First-principles data

Er2Cu2O5 (Pna21) by r2SCAN+U (remark: 4f levels left out) => energy above hull 19 meV/atom, density 7.86 g/cm³, net moment without 4f moments 0.00 μB per formula unit
Zr2BC (Cmcm) by r2SCAN => absorption of a small sphere in water (400 to 700 nm) 13 μm²/μm³, absorption of a small sphere in water (700 to 1350 nm) 6.0 μm²/μm³
Sr2Pt6GeAs (C2/m) by r2SCAN => interband ε2 (0.5 eV) 44, interband ε2 (0.75 eV) 34, interband ε2 (1 eV) 30, interband ε2 (1.25 eV) 25, interband ε2 (1.5 eV) 21, interband ε2 (2 eV) 19
Mg2AlCr3S8 (R-3m) by r2SCAN => distance to the next valence band of its spin 0.00 eV